DFT results

DFT (r2SCAN) run on LiMg3Pd8Sn4 (space group Pm-3m), (221) surface finished: E_surf = 1.10 J/m^2
r2SCAN+rVV10, without spin-orbit coupling, averaged at 300 K, over all directions run on Ba9H2F16 (space group I4/mmm, no. 139) finished: average hole effective mass = 5.82 m_0
r2SCAN+rVV10 run on AcPaC2 (space group R-3m, no. 166), (10-14) surface plane finished: E_surf = 0.87 J/m^2
DFT (r2SCAN) run on Pt2Ti3Mo2N4 (space group P-3m1, no. 164) finished: magnetic moment = 0.00 μB/atom
DFT (r2SCAN) run on TiAl (titanium aluminide) (space group C2/m, no. 12), elements: metals finished: formation energy E_f of the most favorable swap defect between two different elements = 0.32 eV
DFT (r2SCAN) run on Th26N27 (space group Fm-3m) finished: magnetic moment = 0.00 μB/atom
DFT (r2SCAN) run on K2Cu2SnO4 (space group C2/c, no. 15) finished: formation enthalpy = -1.28 eV/atom
the study of adsorption in HSE06 (starting from r2SCAN's structures) run on Al8SnO14 (space group C2/m, no. 12), (100) surface plane finished: H2O adsorption energy (HSE06) = -0.67 eV, NH3 adsorption energy (HSE06) = -0.91 eV, adsorption energy of H2O relative to that of NH3 at the HSE06 level = 0.24 eV
r2SCAN+D4 run on TiAsTe4 (space group Cm) finished: magnetic moment = 0.00 μB/atom
DFT (r2SCAN) run on Co2CuTe (space group P4mm, no. 99) (remark: the magnetic order is undecided) finished: maximum local magnetic moment = 1.97 μ_B, net magnetization = 0.00 T, absolute DOS spin polarization at E_F = 0.00 %, energy advantage of parallel spin alignment over the best alternative arrangement = -1 meV per magnetic atom
DFT (r2SCAN) run on SrLa7GaAl7O24 (space group R3, no. 146), (2-1-13) surface plane finished: E_surf = 1.49 J/m^2
the study of doping limits (r2SCAN, against HSE06's band edges) run on CaC2-type barium peroxide finished: p-type doping limit above the VBM = 0.20 eV